DFT results

Q: What does PBE give for the neutral O self-interstitial in ordered Hf0.25Zr0.5Ti0.25O2 (space group P-42m) (supercell size: 24 atoms)?
A: The largest host-atom relaxation distance is 0.638 Å.

Q: What does r2SCAN give for the neutral Cd self-interstitial in CdPd5As (space group P4/mmm) (supercell size: 28 atoms)?
A: The largest host-atom relaxation distance is 0.139 Å.

Task: estimate the LDA result for the neutral In self-interstitial in Al2InP3 (space group I-4m2) (supercell size: 30 atoms).
Answer: largest host-atom relaxation distance 1.583 Å

Q: What does PBEsol give for the neutral Cu interstitial in ordered Ge0.125Si0.875 (space group R3m) (supercell size: 32 atoms)?
A: The largest host-atom relaxation distance is 0.086 Å.

Task: estimate the PBEsol result for the neutral H interstitial in magnesium metagermanate ilmenite (supercell size: 40 atoms).
Answer: largest host-atom relaxation distance 0.429 Å

Task: estimate the rVV10 result for the neutral O interstitial in GeBi3SbTe7 (space group P3m1) (supercell size: 36 atoms).
Answer: largest host-atom relaxation distance 0.453 Å

Task: estimate the PBEsol result for a neutral C interstitial in Nb2SC MAX phase (space group P63/mmc) (32-atom cell).
Answer: largest host-atom relaxation distance 0.690 Å

Task: estimate the PBEsol result for the neutral In self-interstitial in GaInO3 (space group R-3) (supercell size: 40 atoms).
Answer: largest host-atom relaxation distance 0.525 Å